Si(111)–NiGe interface; r2SCAN; specific interface energy γ$_i$: 0.43 J/m^2
β-Al0.75In0.25GaO3/β-Ga2O3 on β-Al0.75Ga1.25O3(010); a dielectric-dependent hybrid with spin–orbit coupling; ΔE$_c$ (β-Ga$_2$O$_3$ relative to β-Al$_{0.75}$In$_{0.25}$GaO$_3$): -0.516 eV; calculated band gap of β-Al$_{0.75}$In$_{0.25}$GaO$_3$: 5.644 eV; calculated band gap of β-Ga$_2$O$_3$: 5.204 eV
orthorhombic YGe(001) on a monoclinic AlGa$_3$N$_4$(010) [wurtzite (11-20)] substrate; r2SCAN+rVV10 (remark: this method failed a lab check: work of separation); work of separation: 1.56 J/m^2
largely disordered Ca$_3$Ir/amorphous ZrO$_2$ stack, with 7 O/nm² at the interface; r2SCAN (remark: a learned potential made the glass; this method failed its lab check); metal gate effective work function: 3.521 eV
monolayer MoS2 on Ta(110); r2SCAN+rVV10 (remark: the sheet didn't stay whole); unrelaxed W$_{sep}$: 2.520 J/m^2; vertical separation d$_z$ at the interface: 1.96 Å; WF of the contact: 4.932 eV; sheet-induced vacuum level shift: 0.017 eV
IrGa on c-BN(001); r2SCAN; specific interface energy γ$_i$: 3.95 J/m^2
fcc Au(100) on an orthorhombic Sc$_2$S$_3$(001) substrate; r2SCAN+rVV10; minimum interfacial distance: 2.51 Å; dipole potential step across the interface: 0.76 eV
tetragonal CuGaSe$_2$(101) on a tetragonal InGaAs$_2$(100) [zincblende (110)] substrate; r2SCAN+rVV10; work of separation: 0.74 J/m^2; minimum interfacial distance: 2.28 Å; dipole potential step across the interface: 0.19 eV
amorphous Sc$_{0.8}$Si$_{0.2}$O$_{1.6}$/Si interface; dielectric-dependent PBE0 (remark: a learned potential made the glass; this method failed its lab check); calculated electronic band gap of the insulating layer: 6.486 eV
orthorhombic AgCu$_2$PS$_4$(010)/trigonal HfS$_2$(0001) heterointerface; r2SCAN+rVV10 with HSE06 band edges; ΔE$_v$ (AgCu$_2$PS$_4$ relative to HfS$_2$): 0.81 eV; ΔE$_c$ (AgCu$_2$PS$_4$ relative to HfS$_2$): 1.46 eV
amorphous Hf$_{0.9}$Ti$_{0.1}$O$_2$/1L-WSe$_2$ interface; r2SCAN with hybrid band edges (remark: a learned potential made the glass; this method failed its lab check); conduction band offset (Hf$_{0.9}$Ti$_{0.1}$O$_2$ relative to WSe$_2$): 1.17 eV; valence band offset (hole barrier): 2.893 eV
Mn$_3$Co/amorphous HfO$_2$ stack; r2SCAN (remark: a learned potential made the glass); Φ$_m$,vac (separated metal slab): 4.326 eV; rigid work of separation: 2.766 J/m^2
hexagonal BN(0001) on an orthorhombic NaAlF$_4$(010) substrate; r2SCAN+rVV10; work of separation: 0.29 J/m^2; minimum interfacial distance: 2.86 Å; dipole potential step across the interface: 0.14 eV
Ba$_{0.5}$Sr$_{0.5}$HfO$_3$/KTa$_{0.5}$Nb$_{0.5}$O$_3$ heterostructure on a (001) Sr$_{0.5}$Pb$_{0.5}$SnO$_3$ substrate; a dielectric-dependent hybrid with spin–orbit coupling; ΔE$_v$ (Ba$_{0.5}$Sr$_{0.5}$HfO$_3$ relative to KTa$_{0.5}$Nb$_{0.5}$O$_3$): -0.420 eV; calculated band gap of Ba$_{0.5}$Sr$_{0.5}$HfO$_3$: 5.997 eV; calculated band gap of KTa$_{0.5}$Nb$_{0.5}$O$_3$: 3.159 eV
amorphous Zr$_{0.8}$Ti$_{0.2}$O$_2$/GaN interface; r2SCAN (remark: a learned potential made the glass); volumetric mass density of the gate dielectric: 4.860 g cm⁻³; ε$_∞$ of the gate dielectric: 4.546
Si(111)–α-FeSi$_2$ interface; r2SCAN; specific interface energy γ$_i$: 1.39 J/m^2
PtZr/amorphous HfO$_2$ stack; r2SCAN with HSE06 band edges (remark: a learned potential made the glass; doubtful); Schottky barrier height for holes: 4.215 eV
orthorhombic Ag$_3$PS$_4$(110)/zircon-type GdVO$_4$(110) heterointerface; r2SCAN+rVV10 with HSE06 band edges (remark: 4f levels left out); ΔE$_v$ (Ag$_3$PS$_4$ relative to GdVO$_4$): 2.90 eV; ΔE$_c$ (Ag$_3$PS$_4$ relative to GdVO$_4$): 0.74 eV
delafossite PtCoO$_2$(01$\bar{1}$2) on a tetragonal BaHfN$_2$(001) substrate; r2SCAN+rVV10; minimum interfacial distance: 2.74 Å; dipole potential step across the interface: 2.93 eV
β-Ta$_2$N(0001) on an α-ThSiO$_4$(110) substrate; r2SCAN+rVV10; minimum interfacial distance: 2.00 Å; dipole potential step across the interface: 1.21 eV
monoclinic InGa$_3$N$_4$(010) [wurtzite (11-20)]/trigonal Pd$_3$P$_2$S$_8$(0001) heterointerface; r2SCAN+rVV10 with HSE06 band edges; ΔE$_v$ (InGa$_3$N$_4$ relative to Pd$_3$P$_2$S$_8$): 1.42 eV; ΔE$_c$ (InGa$_3$N$_4$ relative to Pd$_3$P$_2$S$_8$): 1.08 eV
monoclinic Bi$_2$Se$_3$O$_{10}$(11$\bar{1}$) on a trigonal Te(10$\bar{1}$0) substrate; r2SCAN+rVV10; work of separation: 0.22 J/m^2; minimum interfacial distance: 2.94 Å; dipole potential step across the interface: 0.24 eV
Si(111)–La$_5$Si$_3$ interface, with Te segregation; r2SCAN; specific interface energy γ$_i$: -0.55 J/m^2
crystalline Ti3MoC4 on amorphous Al2O3 with 4.5 O/nm² between them; r2SCAN (remark: a learned potential made the glass; this method failed its lab check); metal gate effective work function: 4.015 eV